Simulation summary

According to scalar-relativistic LDA, the zinc–tantalum neutral-atom pair in isolation (lowest electronic state found, relative to the separate atoms) (remark: not checked against measurements; lacks spin-orbit coupling, which matters here) has a potential energy of interaction with the atoms 1.6 Å apart of 10.48 eV, a potential energy of interaction with the atoms 1.8 Å apart of 4.065 eV, a potential energy of interaction with the atoms 2 Å apart of 1.135 eV, a potential energy of interaction with the atoms 2.2 Å apart of -0.183 eV, a potential energy of interaction with the atoms 2.4 Å apart of -0.723 eV and a potential energy of interaction with the atoms 2.6 Å apart of -0.851 eV.

At the scalar-relativistic PBE0 level, an isolated neutral In–In atom pair (lowest electronic state found, relative to the separate atoms) (remark: not checked against measurements) shows a potential energy of interaction with the atoms 0.35 Å apart of 9057.0 eV, a potential energy of interaction with the atoms 0.4 Å apart of 6273.5 eV, a potential energy of interaction with the atoms 0.45 Å apart of 4551.6 eV, a potential energy of interaction with the atoms 0.5 Å apart of 3394.4 eV, a potential energy of interaction with the atoms 0.6 Å apart of 1932.3 eV and a potential energy of interaction with the atoms 0.7 Å apart of 1113.6 eV.

At the scalar-relativistic CCSD(T) level, the magnesium–bismuth neutral-atom pair in isolation (lowest electronic state found, relative to the separate atoms) (remark: not checked against measurements) shows a potential energy of interaction with the atoms 0.35 Å apart of 4108.3 eV, a potential energy of interaction with the atoms 0.4 Å apart of 2882.6 eV, a potential energy of interaction with the atoms 0.45 Å apart of 2067.3 eV, a potential energy of interaction with the atoms 0.5 Å apart of 1509.3 eV, a potential energy of interaction with the atoms 0.6 Å apart of 852.2 eV and a potential energy of interaction with the atoms 0.7 Å apart of 516.2 eV.

At the scalar-relativistic Hartree-Fock level, the aluminum–platinum neutral-atom pair in isolation (lowest electronic state found, relative to the separate atoms) (remark: not checked against measurements) shows a potential energy of interaction with the atoms 0.6 Å apart of 816.1 eV, a potential energy of interaction with the atoms 0.7 Å apart of 482.5 eV and a potential energy of interaction with the atoms 0.8 Å apart of 297.3 eV.

At the scalar-relativistic PBE0 level, an isolated pair of neutral Mn and Mo atoms (lowest electronic state found, relative to the separate atoms) (remark: not checked against measurements) shows a potential energy of interaction with the atoms 0.25 Å apart of 10688.2 eV, a potential energy of interaction with the atoms 0.3 Å apart of 7003.2 eV, a potential energy of interaction with the atoms 0.35 Å apart of 4668.9 eV, a potential energy of interaction with the atoms 0.4 Å apart of 3252.4 eV, a potential energy of interaction with the atoms 0.45 Å apart of 2331.4 eV and a potential energy of interaction with the atoms 0.5 Å apart of 1704.4 eV.

According to scalar-relativistic r2SCAN, the calcium–titanium neutral-atom pair in isolation (lowest electronic state found, relative to the separate atoms) (remark: not checked against measurements; r2SCAN's free Ti atom has a configuration that isn't the lowest in CCSD(T)) has a potential energy of interaction with the atoms 1.4 Å apart of 14.97 eV, a potential energy of interaction with the atoms 1.5 Å apart of 9.681 eV, a potential energy of interaction with the atoms 1.6 Å apart of 6.244 eV, a potential energy of interaction with the atoms 1.8 Å apart of 2.435 eV, a potential energy of interaction with the atoms 2 Å apart of 0.777 eV and a potential energy of interaction with the atoms 2.2 Å apart of -0.013 eV.

According to scalar-relativistic LDA, the selenium–indium neutral-atom pair in isolation (lowest electronic state found, relative to the separate atoms) (remark: not checked against measurements; the basis may hold a barely bound electron too tightly) has a potential energy of interaction with the atoms 0.4 Å apart of 4783.0 eV.

According to scalar-relativistic LDA, an isolated pair of neutral Li and Cu atoms (lowest electronic state found, relative to the separate atoms) (remark: not checked against measurements) has a potential energy of interaction with the atoms 0.07 Å apart of 10675.1 eV, a potential energy of interaction with the atoms 0.1 Å apart of 6257.2 eV, a potential energy of interaction with the atoms 0.125 Å apart of 4372.9 eV, a potential energy of interaction with the atoms 0.15 Å apart of 3196.9 eV, a potential energy of interaction with the atoms 0.2 Å apart of 1839.6 eV and a potential energy of interaction with the atoms 0.25 Å apart of 1127.4 eV.

At the scalar-relativistic r2SCAN level, the germanium–cesium neutral-atom pair in isolation (lowest electronic state found, relative to the separate atoms) (remark: not checked against measurements) shows a potential energy of interaction with the atoms 0.3 Å apart of 10325.8 eV, a potential energy of interaction with the atoms 0.35 Å apart of 6999.7 eV, a potential energy of interaction with the atoms 0.4 Å apart of 4886.9 eV, a potential energy of interaction with the atoms 0.45 Å apart of 3435.3 eV, a potential energy of interaction with the atoms 0.5 Å apart of 2489.3 eV and a potential energy of interaction with the atoms 0.6 Å apart of 1409.2 eV.

At the scalar-relativistic Hartree-Fock level, the sulfur–cobalt neutral-atom pair in isolation (lowest electronic state found, relative to the separate atoms) (remark: not checked against measurements) shows a potential energy of interaction with the atoms 1.1 Å apart of 39.42 eV, a potential energy of interaction with the atoms 1.2 Å apart of 26.15 eV, a potential energy of interaction with the atoms 1.3 Å apart of 16.97 eV, a potential energy of interaction with the atoms 1.4 Å apart of 10.78 eV, a potential energy of interaction with the atoms 1.5 Å apart of 6.584 eV and a potential energy of interaction with the atoms 1.6 Å apart of 3.748 eV.

At the scalar-relativistic r2SCAN level, an isolated pair of neutral Ge and As atoms (lowest electronic state found, relative to the separate atoms) (remark: not checked against measurements) shows a potential energy of interaction with the atoms 0.25 Å apart of 10705.6 eV, a potential energy of interaction with the atoms 0.3 Å apart of 7013.6 eV, a potential energy of interaction with the atoms 0.35 Å apart of 4632.9 eV, a potential energy of interaction with the atoms 0.4 Å apart of 3202.0 eV, a potential energy of interaction with the atoms 0.45 Å apart of 2299.1 eV and a potential energy of interaction with the atoms 0.5 Å apart of 1674.1 eV.

At the scalar-relativistic r2SCAN level, an isolated pair of neutral H and C atoms (lowest electronic state found, relative to the separate atoms) (remark: not checked against measurements) shows a potential energy of interaction with the atoms 0.05 Å apart of 1333.6 eV, a potential energy of interaction with the atoms 0.07 Å apart of 867.3 eV, a potential energy of interaction with the atoms 0.1 Å apart of 535.3 eV, a potential energy of interaction with the atoms 0.125 Å apart of 390.1 eV, a potential energy of interaction with the atoms 0.15 Å apart of 298.2 eV and a potential energy of interaction with the atoms 0.2 Å apart of 189.9 eV.

According to scalar-relativistic MP2, an isolated pair of neutral He and Zr atoms (lowest electronic state found, relative to the separate atoms) (remark: not checked against measurements) has a potential energy of interaction with the atoms 1.3 Å apart of 5.792 eV, a potential energy of interaction with the atoms 1.4 Å apart of 3.723 eV, a potential energy of interaction with the atoms 1.5 Å apart of 2.410 eV, a potential energy of interaction with the atoms 1.6 Å apart of 1.601 eV, a potential energy of interaction with the atoms 1.8 Å apart of 0.826 eV and a potential energy of interaction with the atoms 2 Å apart of 0.553 eV.

According to scalar-relativistic PBE0, the carbon–tin neutral-atom pair in isolation (lowest electronic state found, relative to the separate atoms) (remark: not checked against measurements) has a potential energy of interaction with the atoms 0.45 Å apart of 862.3 eV, a potential energy of interaction with the atoms 0.5 Å apart of 643.3 eV, a potential energy of interaction with the atoms 0.6 Å apart of 361.7 eV, a potential energy of interaction with the atoms 0.7 Å apart of 209.4 eV, a potential energy of interaction with the atoms 0.8 Å apart of 125.9 eV and a potential energy of interaction with the atoms 0.9 Å apart of 78.00 eV.

At the scalar-relativistic r2SCAN level, the zinc–ruthenium neutral-atom pair in isolation (lowest electronic state found, relative to the separate atoms) (remark: not checked against measurements) shows a potential energy of interaction with the atoms 0.3 Å apart of 8355.7 eV, a potential energy of interaction with the atoms 0.35 Å apart of 5614.7 eV, a potential energy of interaction with the atoms 0.4 Å apart of 3885.4 eV, a potential energy of interaction with the atoms 0.45 Å apart of 2786.5 eV, a potential energy of interaction with the atoms 0.5 Å apart of 2045.7 eV and a potential energy of interaction with the atoms 0.6 Å apart of 1069.0 eV.

According to scalar-relativistic PBE0, the oxygen–ruthenium neutral-atom pair in isolation (lowest electronic state found, relative to the separate atoms) (remark: not checked against measurements) has a potential energy of interaction with the atoms 1 Å apart of 32.56 eV, a potential energy of interaction with the atoms 1.1 Å apart of 16.24 eV, a potential energy of interaction with the atoms 1.2 Å apart of 6.741 eV, a potential energy of interaction with the atoms 1.3 Å apart of 1.367 eV, a potential energy of interaction with the atoms 1.4 Å apart of -1.868 eV and a potential energy of interaction with the atoms 1.5 Å apart of -3.588 eV.

According to scalar-relativistic LDA, an isolated pair of neutral Te and La atoms (lowest electronic state found, relative to the separate atoms) (remark: not checked against measurements) has a potential energy of interaction with the atoms 1.4 Å apart of 71.97 eV, a potential energy of interaction with the atoms 1.5 Å apart of 49.49 eV, a potential energy of interaction with the atoms 1.6 Å apart of 33.80 eV, a potential energy of interaction with the atoms 1.8 Å apart of 13.95 eV, a potential energy of interaction with the atoms 2 Å apart of 3.110 eV and a potential energy of interaction with the atoms 2.2 Å apart of -2.255 eV.

At the scalar-relativistic Hartree-Fock level, the sodium–platinum neutral-atom pair in isolation (lowest electronic state found, relative to the separate atoms) (remark: not checked against measurements; lacks spin-orbit coupling, which matters here) shows a potential energy of interaction with the atoms 1.5 Å apart of 11.52 eV, a potential energy of interaction with the atoms 1.6 Å apart of 7.648 eV, a potential energy of interaction with the atoms 1.8 Å apart of 3.388 eV, a potential energy of interaction with the atoms 2 Å apart of 1.142 eV and a potential energy of interaction with the atoms 2.2 Å apart of -0.099 eV.

According to scalar-relativistic CCSD(T), an isolated pair of neutral N and Re atoms (lowest electronic state found, relative to the separate atoms) (remark: not checked against measurements) has a potential energy of interaction with the atoms 0.2 Å apart of 8251.8 eV, a potential energy of interaction with the atoms 0.3 Å apart of 3288.2 eV, a potential energy of interaction with the atoms 0.35 Å apart of 2203.6 eV, a potential energy of interaction with the atoms 0.4 Å apart of 1516.8 eV, a potential energy of interaction with the atoms 0.45 Å apart of 1075.2 eV and a potential energy of interaction with the atoms 0.5 Å apart of 781.0 eV.

According to scalar-relativistic MP2, the strontium–bismuth neutral-atom pair in isolation (lowest electronic state found, relative to the separate atoms) (remark: not checked against measurements; lacks spin-orbit coupling, which matters here; less sure, as one determinant describes the pair poorly) has a potential energy of interaction with the atoms 2.6 Å apart of 0.571 eV and a potential energy of interaction with the atoms 2.8 Å apart of -0.056 eV.

According to scalar-relativistic Hartree-Fock, an isolated pair of neutral Ne and Hg atoms (lowest electronic state found, relative to the separate atoms) (remark: not checked against measurements) has a potential energy of interaction with the atoms 0.6 Å apart of 683.6 eV, a potential energy of interaction with the atoms 0.7 Å apart of 403.4 eV, a potential energy of interaction with the atoms 0.8 Å apart of 248.0 eV, a potential energy of interaction with the atoms 0.9 Å apart of 157.4 eV, a potential energy of interaction with the atoms 1 Å apart of 102.4 eV and a potential energy of interaction with the atoms 1.1 Å apart of 67.42 eV.

According to scalar-relativistic MP2, an isolated pair of neutral Li and K atoms (lowest electronic state found, relative to the separate atoms) (remark: not checked against measurements) has a potential energy of interaction with the atoms 2 Å apart of 1.195 eV, a potential energy of interaction with the atoms 2.2 Å apart of 0.614 eV, a potential energy of interaction with the atoms 2.4 Å apart of 0.179 eV, a potential energy of interaction with the atoms 2.6 Å apart of -0.136 eV and a potential energy of interaction with the atoms 2.8 Å apart of -0.345 eV.

According to scalar-relativistic Hartree-Fock, the hafnium–bismuth neutral-atom pair in isolation (lowest electronic state found, relative to the separate atoms) (remark: not checked against measurements; lacks spin-orbit coupling, which matters here) has a potential energy of interaction with the atoms 1.2 Å apart of 152.7 eV, a potential energy of interaction with the atoms 1.3 Å apart of 103.1 eV, a potential energy of interaction with the atoms 1.4 Å apart of 70.38 eV, a potential energy of interaction with the atoms 1.5 Å apart of 48.57 eV, a potential energy of interaction with the atoms 1.6 Å apart of 33.66 eV and a potential energy of interaction with the atoms 1.8 Å apart of 15.99 eV.

According to scalar-relativistic CCSD(T), the oxygen–sodium neutral-atom pair in isolation (lowest electronic state found, relative to the separate atoms) (remark: not checked against measurements) has a potential energy of interaction with the atoms 0.7 Å apart of 76.31 eV, a potential energy of interaction with the atoms 0.8 Å apart of 47.18 eV, a potential energy of interaction with the atoms 0.9 Å apart of 31.00 eV, a potential energy of interaction with the atoms 1 Å apart of 21.33 eV, a potential energy of interaction with the atoms 1.2 Å apart of 8.580 eV and a potential energy of interaction with the atoms 1.3 Å apart of 4.282 eV.